Q: What does vdW-DF-cx give for a (110)-oriented surface of beta-YPS (10.8 Å slab)?
A: The conduction band minimum below the vacuum level is 1.9 eV.

Q: What does WC give for the (001) surface of rutile SnO2 [P42/mnm] (4.8 Å film)?
A: The conduction band minimum below the vacuum level is 5.9 eV.
When SnO2 (P42/mnm) is measured, the electron affinity is 4.8 eV.

Q: What does DFT (PBEsol) give for a two-dimensional (2D) nanosheet of Pd₃P₂S₈ (palladium thiophosphate) [P3̄m1, trigonal] (2 ML)?
A: The conduction band minimum below the vacuum level is 4.7 eV.

Q: What does DFT (PBE) give for a (112̄0)-oriented surface of In₂GaAlN₄ [P3m1, trigonal] (6.7 Å slab)?
A: The conduction band minimum below the vacuum level is 4.5 eV.

Q: What does PBEsol+D3(BJ) give for a two-dimensional (2D) nanosheet of In₂Ga₄Se₃S₃ (remark: doubtful)?
A: The conduction band minimum below the vacuum level is 4.1 eV.

Q: What does DFT (PBEsol) give for a thin (112̄0)-oriented layer of InBP₂ (≈7-Å-thick layer with the outermost P substituted by Sb, indices in the ordered crystal's lattice basis)?
A: The conduction band minimum below the vacuum level is 4.3 eV.

Q: What does DFT (PBEsol) give for a (100)-oriented surface of chalcostibite copper antimony disulphide (9.0 Å slab)?
A: The conduction band minimum below the vacuum level is 4.8 eV.
In the lab, CuSbS2 (Pnma) shows an electron affinity of 3.43 eV (XPS).

Q: What does DFT (PBE) give for the (010) surface of InGaN2 [Pmc21] (5.8 Å film)?
A: The conduction band minimum below the vacuum level is 4.2 eV.